{"formula": "gaseous InHEt2⁺", "case": "doublet, cation of: diethylhydridoindium", "xc": "ωB97X-D3(BJ)", "lowest Hirshfeld spin population on one ethyl ligand": 0.05, "highest Hirshfeld spin population on one ethyl ligand": 0.78}
{"formula": "gaseous SnH2Et2⁺", "case": "doublet, cation of: diethyldihydridotin", "xc": "ωB97X-D3(BJ)", "lowest Hirshfeld spin population on one ethyl ligand": 0.05, "highest Hirshfeld spin population on one ethyl ligand": 0.72}